Simulation summary

Task: estimate the r2SCAN ΔSCF result for a Zn atom (with a share of the trapped electrons; neighbours O at 1.95, 1.99 and 2.11 Å; nearest metal Zn at 2.52 Å; 2.46 Å from the defect) at an O vacancy holding one H (charge -1; as H on metal; the missing O was bonded to 1 Ga and 3 Zn; nearest metals Zn at 2.0 Å, Ga at 2.2 Å, Zn at 2.5 Å, Zn at 2.5 Å and Zn at 2.7 Å) in amorphous InGaZnO4 of low density (5.53 g/cm³) (remark: not checked against measurements; a learned potential made the glass; it may ionize in a larger cell; metals trap two of the electrons, and in HSE06 such forms are almost never as stable as charge +1; without the cell's charged background, about 0.2 eV higher per unit of positive charge).
Answer: core-electron binding energy shift ΔCEBE of Zn 2p from the Zn mean in the defect-free film -0.65 eV